hexagonal Ge$_{5}$Si [P-62m, No. 189] by DFT (LDA) -> volume 21.4 Å^3/atom
orthorhombic HfZrSi$_{2}$O$_{8}$ [Immm, No. 71] by DFT-PBEsol -> volume 10.2 Å^3/atom